First-principles data

Y2SiCrO8 (space group I-4), at 6 GPa; mTASK; median ħω of optical transitions 5.849 eV
Ca2OsBiO6 (space group R-3), -2% biaxial strain in the (0001) plane; HSE12 (remark: doubtful: the result may have an error that comes from the set-up or the analysis); median ħω of optical transitions 7.493 eV
Sn3P4 (space group P-43m), +1.6% biaxial strain in the (111) plane; AM05; median ħω of optical transitions 3.282 eV
cadmium metatitanate (space group Pnma), +1.6% uniaxial strain along [001]; EV93; median ħω of optical transitions 4.964 eV
ScB3N4 (space group Amm2), Imm2 order; HSE; median ħω of optical transitions 8.660 eV
CdZnSnO4 (space group P2/m); mBJ; median ħω of optical transitions 10.37 eV
Pb2MgMoO6 (space group C2/m); GGA-PBEsol (remark: doubtful); median ħω of optical transitions 4.744 eV; hole effective mass mh* harmonically averaged over directions 0.645 mₑ
Kr (space group P63/mmc); MVS; median ħω of optical transitions 14.67 eV
Be2Zn2STe3 (space group Pmm2); TASK; median ħω of optical transitions 6.465 eV
SrVSbO6 (space group P1); GGA-PBEsol; median ħω of optical transitions 5.836 eV
Sr2CrTaO6 (space group P4/mbm); evGW0@r²SCAN (remark: not the ground state); median ħω of optical transitions 9.411 eV
Zn8S5Se2Te (space group P3m1), +0.75% biaxial strain in the (0001) plane; r²SCAN; median ħω of optical transitions 6.148 eV; strain energy per atom 0.937 meV/atom; ⟨σ∥⟩ (tension positive) 1.034 GPa
Li2AgF3 (space group P-3m1), at 6 GPa; r²SCAN; median ħω of optical transitions 10.01 eV
stillwellite-type lead borophosphate, +2.4% biaxial strain in the (10-10) plane; r²SCAN; median ħω of optical transitions 10.26 eV; strain energy per atom 7.699 meV/atom; ⟨σ∥⟩ (tension positive) 4.577 GPa
LiAgCrO4 (space group I-4), +3.6% uniaxial strain along [001]; GGA-PBEsol; median ħω of optical transitions 4.189 eV; strain energy per atom 1.368 meV/atom; stress along the uniaxial loading direction (positive for tension) 0.902 GPa
KAlSe2 (space group I4/mcm), +2.4% biaxial strain in the (001) plane; revTPSS; median ħω of optical transitions 6.154 eV; strain energy per atom 4.567 meV/atom; ⟨σ∥⟩ (tension positive) 1.119 GPa